Formula	Symmetry	Case	Theory	Formation energy of a surface Se vacancy [eV]
Sc2GaHfSe6 (scandium gallium hafnium selenide)	#12	element: Se	r2SCAN+rVV10	4.14
GaHfSe3 (gallium hafnium selenide)	#12	-	r2SCAN+rVV10	2.77
Y2Se3 (yttrium selenide)	#166	element: Se	r2SCAN+rVV10	4.38
Lu4Hf3Se12 (lutetium hafnium selenide)	#12	element: Se	r2SCAN+D4	4.07
CaY2Th4Se12	P-31m	element: Se	r2SCAN+rVV10	4.67
CaY2HfSe6 (calcium yttrium hafnium selenide)	#12	element: Se	r2SCAN+rVV10	4.24